Calculated properties

At the rev-vdW-DF2 level, a (001) film of WMoIrAg (about 10 Å thick (on the ordered crystal's own axes), with Ru for the outermost Mo) shows a calculated electronic band gap of 0.00 eV. At the hybrid DFT (HSE06) level, Zr6Ga2Al [P-62m] shows a calculated electronic band gap of 0.00 eV. At the HISS level, a (001) film of iron arsenide (approximately 9 Å thick, with P on the outermost As sites) shows a calculated electronic band gap of 0.00 eV. At the DFT (PBEsol) level, the In2Ge(110) surface [Fm-3m] (4.8 Å thick film) shows a calculated electronic band gap of 0.00 eV. At the HISS level, Sc4ZrRu5 [P4/mmm] shows a calculated electronic band gap of 0.00 eV. According to hybrid DFT (HSE06), a (100) film of LaPdSb2 (about 9 Å thick, with Sn for the outermost Sb) has a calculated electronic band gap of 0.00 eV. At the hybrid DFT (HSE06) level, the (001) surface of InAlPSb [P21/m] (9.7 Å film) shows a calculated electronic band gap of 0.00 eV. According to DFT (r2SCAN), the Ag2Cu5(001) surface [I4/mmm] (11.9 Å thick film) has a calculated electronic band gap of 0.00 eV. Experimentally, bulk KTaO3 (perovskite, Pm-3m) has a band gap of 3.6 eV. At the HISS level, the potassium tantalate(11-20) surface [R-3] (8.1 Å thick film) shows a calculated electronic band gap of 6.64 eV. At the DFT (PBEsol) level, the (11-20) surface of RbScTe2 [R-3m] (8.5 Å film) shows a calculated electronic band gap of 1.29 eV. According to HISS, the V8Sn(101) surface [I4/mmm] (5.8 Å thick film) has a calculated electronic band gap of 0.00 eV. According to DFT-LDA, the CuSn4(101) surface [P4/nbm] (8.6 Å thick film) has a calculated electronic band gap of 0.00 eV.